{"compound": "wurtzite AlN", "space_group": "P63mc", "system": "Ge-Zn pair (Ge_Al–Zn_Al), charge +1, spin 1/2, about C1 symmetry, nucleus: Al with 4 N at 1.87 to 1.90 Å, 1.9 Å from the atom with the most spin, the lower in isotropic coupling's size of 2 such", "method": "PBEsol on HSE06 geometries", "remark": "the isotropic part lacks core polarization", "²⁷Al Fermi contact coupling A_iso [MHz]": -15.1, "b(²⁷Al) = (A∥ − A_iso)/2 [MHz]": 0.53}
{"compound": "α-Al2O3", "space_group": "R-3c", "system": "Ca on Al's site next to Ge on Al's site, charge +1, spin 1/2, about C1 symmetry, nucleus: Al with 6 O at 1.84 to 1.98 Å, 1.87 Å from the atom with the most spin", "method": "r2SCAN on HSE06 geometries", "remark": "the isotropic part lacks core polarization", "²⁷Al Fermi contact coupling A_iso [MHz]": -11.3, "b(²⁷Al) = (A∥ − A_iso)/2 [MHz]": 0.65}